Simulation summary

1. C2/c Nb$_2$O$_5$ (100) contacted by P6$_3$/mmc Tc (0001): r²SCAN+rVV10 with HSE06 band edges (remark: this method failed a lab check: a barrier's change between two metals on one substrate) electron barrier 0.263 eV, hole barrier 3.84 eV
2. P2/c MgWO$_4$ (010) contacted by Fm$\bar{3}$m LaSe (100): r²SCAN+rVV10 with HSE06 band edges (remark: this method failed a lab check: a barrier's change between two metals on one substrate) electron barrier 0.403 eV, hole barrier 4.41 eV